{"compound": "CaLaGa4", "space_group": "Imm2", "method": "DFT-PBEsol", "lowest zone-center optical phonon frequency (negative if imaginary) [cm⁻¹]": 67.48}
{"compound": "TaCr2Mn", "space_group": "F-43m", "system": "(111) plane strained biaxially by +2.4%, remaining dimensions unchanged", "method": "DFT-r2SCAN", "mean nearest-neighbor separation [angstrom]": 2.540, "distance from chromium to the closest atom in its first coordination shell [angstrom]": 2.530, "maximum distance from Cr to its first-shell neighbors [angstrom]": 2.609}